According to DFT (r2SCAN), LiSrC$_{3}$O$_{3}$N$_{3}$ in C2/c has an averaged Li self-IFC of 75 N/m, an averaged Sr self-IFC of 93 N/m, an averaged C self-IFC of 856 N/m, an averaged O self-IFC of 389 N/m and an averaged N self-IFC of 598 N/m. At the DFT (r2SCAN) level, Sr$_{3}$IrO$_{6}$ in R-3 shows an averaged Sr self-IFC of 130 N/m, an averaged Ir self-IFC of 701 N/m and an averaged O self-IFC of 174 N/m. According to DFT (r2SCAN), YSc2N3 in P-3m1 has an averaged Y self-IFC of 256 N/m, an averaged Sc self-IFC of 205 N/m and an averaged N self-IFC of 174 N/m. At the r2SCAN+U level, Ca$_{3}$Ni$_{3}$PdO$_{8}$ in R-3m shows an averaged Ca self-IFC of 171 N/m, an averaged Ni self-IFC of 162 N/m, an averaged Pd self-IFC of 582 N/m and an averaged O self-IFC of 180 N/m. According to DFT (r2SCAN), chromium monogermanide (CrGe) in P2$_{1}$3 has an averaged Cr self-IFC of 126 N/m and an averaged Ge self-IFC of 121 N/m. According to DFT (r2SCAN), Ba3ZnB5O10(PO4) in Pmn21 has an averaged Ba self-IFC of 96 N/m, an averaged Zn self-IFC of 181 N/m, an averaged B self-IFC of 595 N/m, an averaged P self-IFC of 1011 N/m and an averaged O self-IFC of 370 N/m. According to DFT (r2SCAN), SrBON in P2$_{1}$/c has an averaged Sr self-IFC of 125 N/m, an averaged B self-IFC of 549 N/m, an averaged O self-IFC of 262 N/m and an averaged N self-IFC of 425 N/m. At the r2SCAN+rVV10 level, BiMnSe$_{2}$I in C2/m shows an averaged Bi self-IFC of 97 N/m, an averaged Mn self-IFC of 57 N/m, an averaged Se self-IFC of 94 N/m and an averaged I self-IFC of 55 N/m.